1. Y2BaF8(001) (space group C2/m): r2SCAN meta-GGA surface energy 0.63 J m⁻²
2. Nb2BaO3(001) (space group I4/mmm): r2SCAN meta-GGA surface energy 0.50 J m⁻²
3. WMgRbN3(111) (space group Cmcm): r2SCAN+rVV10 surface energy 1.05 J m⁻²
4. Ga2InTi6(010) (space group C2/m): r2SCAN meta-GGA surface energy 1.66 J m⁻²
5. AgCdBeAlS4 (space group Pc), (110) surface: r2SCAN+rVV10 surface energy 0.60 J m⁻²
6. CuRhAs(100) (space group Pnma): r2SCAN meta-GGA surface energy 0.91 J m⁻²
7. ThCr2Si2-type Co2SrSi2(103) (space group I4/mmm), nonmagnetic calculation: DFT (PBEsol) surface energy 1.43 J m⁻²
8. OsW3Zr2(0001) (space group R-3m): r2SCAN meta-GGA surface energy 3.08 J m⁻²